amorphous Al2O3 with 7.2 OH groups/nm², surface Al atom (bonded to 4 O, and to F of the adsorbate; 1.1 Å below the adsorbate-free surface's top heavy atom) beside reacted HF (split into F (on Al) and H (on O)), at a coverage of 0.90/nm²
functional: r²SCAN on r²SCAN+rVV10 geometries
remark: one small patch, and a learned potential made the glass; the surface is metastable, as it has a lower form; other products may be lower
Bader charge of Al (ground state): 2.52 e
Bader charge of Al (with the core hole, counting its charge): 2.98 e